Computed values

| Compound | Space group | System | Method | Specific surface energy [J/m^2] |
|---|---|---|---|---|
| PtPd2Hg | C2/m | (010) surface, 4.4 Å film | MACE-MPA-0 (machine-learned potential) | 1.26 |